DFT results

1. LaAuIn5 (P4/mmm): PBEsol density of states within about 0.4 eV of the Fermi energy 0.441 states/eV per atom
2. TiRu5Al4 (P4/mmm), neutral Ru vacancy (site 1 of 3), 40-atom cell: PBEsol (remark: doubtful) density of states within about 0.4 eV of the Fermi energy 0.625 states/eV per atom